Calculated properties

AgCd2GaS4 (Pmn21), temperature: 500 | r2SCAN | κ_L along c at 500 K (r2SCAN-BTE): 1.12 W m-1 K-1